Computed values

Tc2K3O4F3 (I4/mmm) / r²SCAN / magnetic moment: 0.00 μB/atom
Al4Ge3 (Fd-3m) / r²SCAN / magnetic moment: 0.00 μB/atom
Pt2WO5 (R-3m) / r²SCAN / formation energy from the elements: -1.16 eV per atom
InNi3IO8 (P-1) / r2SCAN+U / volume: 12.6 Å3/atom
V3Mn6C (I4/mmm) / r²SCAN / mass density: 6.40 g cm⁻³ / energy above the convex hull of competing phases: 56 meV per atom / cohesion energy: 4.28 eV per atom / density of states at the Fermi level: 0.50 per eV per atom
AlSbO4 (P-42_1m) / r²SCAN / formation energy from the elements: -2.31 eV per atom
V2Sc2Ba3As2O5 (I4/mmm), u: 4.8, double counting: following, bands: pbesol, kelvin: 600 / PBEsol+DMFT at 600 K with U = 4.8 eV / minimum of the magnetic-ion character at the VBM and at the CBM (DMFT, 0 if gapless or if the gap is set by a wide band): 0.00 %
AgAsSe3 (P21/c) / r2SCAN+rVV10 / mass density: 5.29 g cm⁻³ / energy above the convex hull of competing phases: 30 meV per atom / cohesion energy: 2.96 eV per atom
SiB2CS2 (P3m1) / diffusion Monte Carlo on cohesion (with LDA's fixed nodes) / cohesive energy E_coh from diffusion quantum Monte Carlo: 5.49 eV per atom
AsTeCl (Pnma), (2 0 1) face / r2SCAN+rVV10 / γ_surf: 0.27 J m⁻²
TiV2O4 (Imma), (013) surface / r2SCAN+U (remark: may be polar) / γ_surf: 1.36 J m⁻²
Y3Sc4Rh6B8 (P6/mmm) / r²SCAN / magnetic moment: 0.00 μB/atom
Cr2Ga3Si (P4/mmm) / r²SCAN / volume: 15.3 Å3/atom
Pd6FeNa (Fm-3m) / r²SCAN / formation energy from the elements: -0.08 eV per atom
Cu2HgSn2O4 (P2/m) / r2SCAN+rVV10 / magnetic moment: 0.00 μB/atom
GaZnMn2Ge2 (P4mm) / r²SCAN / mass density: 6.76 g cm⁻³ / energy above the convex hull of competing phases: 33 meV per atom / cohesion energy: 3.19 eV per atom / density of states at the Fermi level: 0.32 per eV per atom
Sn3SbAs (P-3m1) / r2SCAN+rVV10 / mass density: 6.63 g cm⁻³ / energy above the convex hull of competing phases: 38 meV per atom / cohesion energy: 3.26 eV per atom / density of states at the Fermi level: 0.35 per eV per atom
CuMn2InO4 (P-3m1) / r2SCAN+U / volume: 13.5 Å3/atom
YInW2N6 (C2), no spin / r²SCAN / formation energy from the elements: -0.66 eV per atom
Na2Mg6C7O21 (P321) / HSE06 / formation energy from the elements: -2.05 eV per atom
Au2P7 (C2/m), no spin / r2SCAN+rVV10 / mass density: 5.72 g cm⁻³ / cohesion energy: 3.68 eV per atom / density of states at the Fermi level: 0.008 per eV per atom
Al2AuCr (P4/mmm) / r²SCAN / mass density: 8.24 g cm⁻³ / energy above the convex hull of competing phases: 140 meV per atom / cohesion energy: 3.75 eV per atom / density of states at the Fermi level: 0.24 per eV per atom
Mo3AlN5 (Pca2_1) / r²SCAN / mass density: 7.01 g cm⁻³ / energy above the convex hull of competing phases: 62 meV per atom / cohesion energy: 5.67 eV per atom / density of states at the Fermi level: 0.16 per eV per atom
TiPtF7 (P1) / r2SCAN+rVV10 / volume: 13.0 Å3/atom